Computed values

1. freestanding (010)-oriented HfO2 thin film 2 cation layers thick, cut from the ferroelectric orthorhombic Pca2_1 phase, polar axis ∥ c, surface O-to-F exchange (2 F per O) at a coverage of 2 exchanged O per 26 Å² on each face: HSE06 on r2SCAN+rVV10 geometries (remark: not checked against measurements; the bare film is only metastable; it may have no barrier to the lower form; only metastable) energy of the exchange reaction between the bare film and HF, evolving H2O, per O replaced by 2 F (negative if exothermic) -2.176 eV, ΔIP vs. bare film (bulk VBM reference, mean of both surfaces) 2.66 eV